First-principles data

C6Br6 [P21/c], +0.75% biaxial strain in the (100) plane by rVV10 => mean electron mass 0.54 m_e